Compound; System; Method; Remark; E_ads = E(surface + reactant) − E(surface) − E(reactant) [eV]; Reaction energy from separated reactants to separated products [eV]
(101)-oriented α-cristobalite SiO2 with 4.9 single surface silanol groups per square nanometer; etch step (*O)3Si(CH3) + Cl(g) → (*O)3Si(CH2•) + HCl(g) (Cl• taking H), in-plane cell area of 1.63 nm²; HSE06-D3(BJ)//r2SCAN+rVV10 with a ωB97M-V cluster correction; "not checked against measurements; without the halogen atom's spin-orbit coupling"; -0.08; 0.10